## TiFeO4 (I-4m2), Co substituting for Fe, 1 in 5
r2SCAN+rVV10 results
density of states within about 0.4 eV of the Fermi energy: 0.149 states/eV per atom
spin polarization around the Fermi energy: 62.97 %
cell spin magnetic moment: 15 μB
largest atomic spin magnetic moment: 3.194 μB

## Sn8Ge7Si (P3m1), neutral Si on the Ge site (site 6 of 7), 48 atoms/cell
DFT-HSE06 results
remark: doubtful
density of states within about 0.4 eV of the Fermi energy: 0.083 states/eV per atom